Compound & Symmetry & System & experiment & Functional & Remark & Result \\
\hline
HfSSe & - & two-dimensional crystal, uniaxial strain ε_xx = +0.8%, x ∥ shortest lattice vector & - & GGA-PBE & - & lowest optical phonon frequency at Γ (imaginary shown as negative) 95.66 cm⁻¹ \\
TlAlPAs & #156 & - & - & PET-MAD-S 1.6+D3(BJ) (machine-learned potential) & - & lowest optical phonon frequency at Γ (imaginary shown as negative) 54.22 cm⁻¹ \\
WMoTe4 & - & two-dimensional crystal, -1% equibiaxial in-plane strain & - & SevenNet-l3i5 (machine-learned potential) & - & lowest optical phonon frequency at Γ (imaginary shown as negative) 54.05 cm⁻¹ \\
KH2PO3Te & Cm & - & - & GGA-PBEsol & - & lowest optical phonon frequency at Γ (imaginary shown as negative) 69.25 cm⁻¹; average electronic part of the relative permittivity 3.347; long-wavelength refractive index n_∞ averaged over polarisation directions 1.829 \\
In3Al4P5As2 & Cm & - & - & PET-MAD-S 1.6+D3(BJ) (machine-learned potential) & - & lowest optical phonon frequency at Γ (imaginary shown as negative) 52.40 cm⁻¹ \\
Ni3SO6 & #146 & at the lattice parameters of Ni3SeO6 & - & GGA-PBEsol & - & lowest optical phonon frequency at Γ (imaginary shown as negative) 112.6 cm⁻¹ \\
Cd4HfSnO8 & #10 & - & - & MACE-MPA-0 (machine-learned potential) & - & lowest optical phonon frequency at Γ (imaginary shown as negative) 61.20 cm⁻¹ \\
wurtzite AlN & - & -1.6% [0001] uniaxial strain & - & PBEsol+D3 & - & lowest optical phonon frequency at Γ (imaginary shown as negative) 241.9 cm⁻¹ \\
rutile-type SiO2 & - & - & SiO2 (amorphous): electronic permittivity = 2.13 (293 K, square of refractive index) & GGA-PBEsol & - & lowest optical phonon frequency at Γ (imaginary shown as negative) 216.7 cm⁻¹; average electronic part of the relative permittivity 3.466 \\
InGaPAs & #160 & +0.75% [0001] uniaxial strain & - & r²SCAN & - & lowest optical phonon frequency at Γ (imaginary shown as negative) 64.48 cm⁻¹ \\
ThTi2O6 & #15 & uniaxially strained by +1% along [010], zero transverse strain & - & GGA-PBEsol & - & lowest optical phonon frequency at Γ (imaginary shown as negative) 76.71 cm⁻¹; average electronic part of the relative permittivity 5.762; long-wavelength refractive index n_∞ averaged over polarisation directions 2.400 \\
Cd5S3Se2 & #160 & - & - & r²SCAN & - & lowest optical phonon frequency at Γ (imaginary shown as negative) 25.04 cm⁻¹ \\
PtPb & #194 & - & - & GGA-PBEsol & - & lowest optical phonon frequency at Γ (imaginary shown as negative) 73.61 cm⁻¹ \\
Ga6PN5 & P31m & - & - & PET-OMAD-S (machine-learned potential) & - & lowest optical phonon frequency at Γ (imaginary shown as negative) 122.2 cm⁻¹ \\
GeSnO4 & #65 & +3% [010] uniaxial strain & - & GGA-PBEsol & - & lowest optical phonon frequency at Γ (imaginary shown as negative) 120.3 cm⁻¹ \\
InGaP2 & #156 & (0001) in-plane biaxial strain of -3% & - & GFN1-xTB (tight binding) & - & lowest optical phonon frequency at Γ (imaginary shown as negative) 37.09 cm⁻¹ \\
Tl2Al5 & C2/m & - & - & PET-OMAD-S (machine-learned potential) & - & lowest optical phonon frequency at Γ (imaginary shown as negative) 17.42 cm⁻¹ \\
tetragonal PbTiO3 & - & - & - & GGA-PBE & - & lowest optical phonon frequency at Γ (imaginary shown as negative) 93.65 cm⁻¹ \\
MgZnW2O8 & #3 & (001) in-plane biaxial strain of +3% & - & GGA-PBE & - & lowest optical phonon frequency at Γ (imaginary shown as negative) 70.64 cm⁻¹; average electronic part of the relative permittivity 4.651; long-wavelength refractive index n_∞ averaged over polarisation directions 2.157 \\
PbSi5 & #156 & - & - & SevenNet-0 (machine-learned potential) & doubtful: it relaxed to a cell whose proportions differ from the given one's by over 8% & lowest optical phonon frequency at Γ (imaginary shown as negative) 45.79 cm⁻¹ \\
WVN2 & #25 & - & - & GGA-PBEsol & - & lowest optical phonon frequency at Γ (imaginary shown as negative) 217.3 cm⁻¹ \\
TiSiC2 & R3m & - & - & SevenNet-l3i5 (machine-learned potential) & - & lowest optical phonon frequency at Γ (imaginary shown as negative) 137.9 cm⁻¹ \\
Si5C4Ge & I-4 & -0.5% biaxial strain in the (001) plane & - & GGA-PBE & - & lowest optical phonon frequency at Γ (imaginary shown as negative) 219.2 cm⁻¹ \\
LaNbO4 & I41/a & - & - & PET-MAD-S 1.6 (machine-learned potential) & - & lowest optical phonon frequency at Γ (imaginary shown as negative) 78.39 cm⁻¹ \\
SnGe3 & P-3m1 & -1.6% biaxial strain in the (0001) plane & - & GFN1-xTB (tight binding) & - & lowest optical phonon frequency at Γ (imaginary shown as negative) 27.22 cm⁻¹ \\
ScZnAlO4 & #160 & (0001) plane strained biaxially by +2%, remaining dimensions unchanged & - & PET-OMAD-S (machine-learned potential) & - & lowest optical phonon frequency at Γ (imaginary shown as negative) 107.2 cm⁻¹ \\
rutile HfO2 & - & (001) in-plane biaxial strain of +1% & unstrained HfO2 (phase not stated): electronic permittivity = 4 (from refractive index squared) & GGA-PBE & - & lowest optical phonon frequency at Γ (imaginary shown as negative) 94.38 cm⁻¹; average electronic part of the relative permittivity 4.633 \\
Li4AsI & #139 & - & - & PET-OMAD-S (machine-learned potential) & - & lowest optical phonon frequency at Γ (imaginary shown as negative) -59.30 cm⁻¹ \\
Sb2Te3 & #166 & (0001) in-plane biaxial strain of +1.5% & - & r2SCAN+rVV10 & - & lowest optical phonon frequency at Γ (imaginary shown as negative) 47.36 cm⁻¹ \\
Hg4SeTe3 & P3m1 & on the lattice of Cd4SeTe3 & - & GGA-PBEsol & - & lowest optical phonon frequency at Γ (imaginary shown as negative) 15.62 cm⁻¹ \\
GaAlN2 & #166 & - & - & PET-MAD-S 1.6+D3(BJ) (machine-learned potential) & - & lowest optical phonon frequency at Γ (imaginary shown as negative) 203.5 cm⁻¹ \\
BiTaO4 & #65 & - & - & SevenNet-l3i5 (machine-learned potential) & - & lowest optical phonon frequency at Γ (imaginary shown as negative) -79.78 cm⁻¹ \\